Simulation summary

1. SrTeO3 (R3m): HSE06 net moment 0.00 μB/atom
2. antiperovskite Ca3PbO (Pm-3m): r2SCAN density 5.04 g/cm³, energy above competing phases -47 meV/atom, cohesive energy 4.15 eV/atom
3. CsCaHCl2 (P4/mmm): HSE06 calculated band gap 4.68 eV
4. Sc3RhO6 (C2/m): r2SCAN+rVV10 net moment 0.00 μB/atom
5. Cs2Ni(NO3)4 (P-1): r2SCAN+U (remark: the magnetic order is undecided) net moment 0.11 μB/atom
6. Sc2CuGe2 (C2/m): r2SCAN energy of formation -0.73 eV/atom
7. rock-salt SnTe: r2SCAN+rVV10 energy of formation -0.28 eV/atom; vs experiment: formation enthalpy -61.2 kJ/mol (NaCl structure (B1), 298 K)
8. BaAl2O(BO3)2 (R32): PBEsol (remark: without LO-TO splitting) top optical phonon 1275 cm-1